MgZn$_2$HgSTe$_3$ in Pm by r²SCAN (remark: doubtful: it includes the strain energy of another functional's geometry) -> excess enthalpy over a mechanical mixture of Pm MgZn$_3$STe$_3$ and Pm MgHg$_3$STe$_3$ -6.675 meV per atom